Computed values

Calculations on triclinic K₂Sb₂SeTe₃ (#1) with r2SCAN+rVV10 yield a centre of gravity of the occupied Te 5s states with respect to the top of the valence band of -10.20 eV, a Te 5p electron count per atom (filled states) of 4.6, a centre of gravity of the occupied Te 5p states with respect to the top of the valence band of -1.55 eV, a Se 4p electron count per atom (filled states) of 4.7 and a centre of gravity of the occupied Se 4p states with respect to the top of the valence band of -1.87 eV.
With r²SCAN, we obtain for orthorhombic GeLa₂Ni (#62) a Ge 4s electron count per atom (filled states) of 1.4, a centre of gravity of the occupied Ge 4s states with respect to the Fermi energy of -7.99 eV, a Ge 4p electron count per atom (filled states) of 3.1 and a centre of gravity of the occupied Ge 4p states with respect to the Fermi energy of -1.74 eV.
With r²SCAN, we obtain for trigonal GeNi₃Zn₂ (#164) a Ge NQCC (absolute value) of 9.78 MHz and a highest pure quadrupole resonance frequency of germanium of 1.63 MHz.
With r²SCAN, we obtain for Sr2Pd4Si3 (Cmce) a free-carrier plasma energy without interband screening of 3.43 eV, a minimum principal-axis bare plasma energy ħω_p,min of 3.33 eV, a ħω of the lowest plasmon of 14.06 eV, a plasmonic figure of merit −ε′/ε″ at 633 nm of 0.46, a solar absorptance of an opaque sample of 42 % and a luminous transmittance of a 10 nm thick film of 37 %.